Computed values

monoclinic PdCuZn$_6$ intermetallic (space group C2/m, No. 12) | r²SCAN | closest Cu–Zn contact distance 2.46 angstrom | closest Pd–Zn contact distance 2.58 angstrom | d$_{NN}$(Zn–Zn) 2.60 angstrom
Mg2Pt3Ga (space group R-3m) | r²SCAN | closest Pt–Ga contact distance 2.50 angstrom | closest Mg–Pt contact distance 2.89 angstrom
LaSc4Ag5 (space group P4/mmm) | r²SCAN | closest Sc–Ag contact distance 2.90 angstrom | closest La–Ag contact distance 3.33 angstrom
trigonal BiSb$_2$Te$_3$ (space group P-3m1, No. 164) | r2SCAN+rVV10 | d$_{NN}$(Sb–Sb) 2.93 angstrom | closest Sb–Te contact distance 3.01 angstrom | closest Bi–Te contact distance 3.06 angstrom
triclinic Li$_3$Sc$_2$VO$_6$ (lithium scandium vanadium oxide) (space group P-1, No. 2) | r2SCAN+U | closest V–O contact distance 2.01 angstrom | closest Li–O contact distance 2.05 angstrom | closest Sc–O contact distance 2.09 angstrom
orthorhombic Mg$_3$HfPt$_4$ intermetallic (space group Pmma, No. 51) | r²SCAN | closest Mg–Pt contact distance 2.72 angstrom | closest Hf–Pt contact distance 2.79 angstrom
HfCrMn (space group Imma) | r²SCAN | closest Cr–Mn contact distance 2.54 angstrom | closest Hf–Mn contact distance 2.92 angstrom
HoInSnCl6 (space group P312) | r2SCAN+rVV10 | closest Ho–Cl contact distance 2.63 angstrom | closest Sn–Cl contact distance 2.83 angstrom | closest In–Cl contact distance 3.14 angstrom
monoclinic C$_{14}$H$_{12}$CdN$_4$OS$_2$ (space group C2/c, No. 15) | r2SCAN+rVV10 | closest N–H contact distance 1.02 angstrom | closest C–H contact distance 1.08 angstrom | closest C–N contact distance 1.17 angstrom | d$_{NN}$(C–C) 1.39 angstrom | closest C–O contact distance 1.39 angstrom | closest C–S contact distance 1.64 angstrom
orthorhombic Ca$_3$Zn$_2$Ge$_3$ (calcium zinc germanide) (space group Cmcm, No. 63) | r²SCAN | d$_{NN}$(Ge–Ge) 2.58 angstrom | closest Zn–Ge contact distance 2.58 angstrom | closest Ca–Ge contact distance 3.07 angstrom | closest Ca–Zn contact distance 3.08 angstrom
rhombohedral arsenic(III) acetate (space group R3c, No. 161) | r2SCAN+rVV10 | closest C–H contact distance 1.09 angstrom | closest C–O contact distance 1.23 angstrom | closest As–O contact distance 1.86 angstrom
Mn2Pd7Cu2 (space group Imm2) | r²SCAN | closest Mn–Pd contact distance 2.54 angstrom | closest Pd–Cu contact distance 2.54 angstrom
tetragonal Ni$_3$Ir intermetallic (space group I4/mmm, No. 139) | r²SCAN | closest Ni–Ir contact distance 2.53 angstrom | d$_{NN}$(Ni–Ni) 2.53 angstrom
cubic Co$_4$SnSe$_8$ (cobalt tin selenide) (space group F-43m, No. 216) | r²SCAN | closest Co–Se contact distance 2.34 angstrom | closest Sn–Se contact distance 2.55 angstrom
monoclinic C$_{15}$H$_{12}$BrN$_3$O (space group P2$_1$, No. 4) | r2SCAN+rVV10 | closest C–H contact distance 1.08 angstrom | d$_{NN}$(N–N) 1.13 angstrom | closest C–O contact distance 1.22 angstrom | d$_{NN}$(C–C) 1.38 angstrom | closest C–Br contact distance 1.98 angstrom
Ca2InAl (space group P4/mmm) | r²SCAN | closest Ca–Al contact distance 3.27 angstrom | closest Ca–In contact distance 3.27 angstrom
orthorhombic K$_2$HfS$_3$ (potassium hafnium sulfide) (space group Cmcm, No. 63) | r2SCAN+rVV10 | closest Hf–S contact distance 2.32 angstrom | closest K–S contact distance 3.16 angstrom
monoclinic RuSbAs (space group P2/m, No. 10) | r²SCAN | closest Ru–As contact distance 2.54 angstrom | closest Ru–Sb contact distance 2.58 angstrom
triclinic C$_{12}$H$_{14}$Cl$_2$N$_6$O$_4$ (space group P-1, No. 2) | r2SCAN+rVV10 | closest H–N contact distance 1.02 angstrom | closest C–H contact distance 1.08 angstrom | closest O–N contact distance 1.21 angstrom | closest C–O contact distance 1.22 angstrom | d$_{NN}$(N–N) 1.34 angstrom | d$_{NN}$(C–C) 1.39 angstrom
monoclinic K$_2$Hg$_2$Te$_2$Se (space group C2/m, No. 12) | r2SCAN+rVV10 | closest Hg–Se contact distance 2.63 angstrom | closest Hg–Te contact distance 2.82 angstrom | closest K–Se contact distance 3.20 angstrom
orthorhombic Ca$_3$LaAu$_2$ intermetallic (space group Pmc2$_1$, No. 26) | r²SCAN | closest Ca–Au contact distance 3.04 angstrom | closest La–Au contact distance 3.13 angstrom
orthorhombic Sc$_6$PdCu$_2$ intermetallic (space group Immm, No. 71) | r²SCAN | d$_{NN}$(Cu–Cu) 2.30 angstrom | closest Sc–Cu contact distance 2.63 angstrom | closest Sc–Pd contact distance 2.81 angstrom
tetragonal MnPt$_2$Cu intermetallic (space group I4/mmm, No. 139) | r²SCAN | closest Mn–Pt contact distance 2.68 angstrom | closest Pt–Cu contact distance 2.68 angstrom
rhombohedral C$_{18}$H$_{48}$GeSi$_4$ (space group R3, No. 146) | r2SCAN+rVV10 | closest C–H contact distance 1.09 angstrom | closest Si–C contact distance 1.88 angstrom | closest Ge–C contact distance 1.99 angstrom | d$_{NN}$(Si–Si) 2.36 angstrom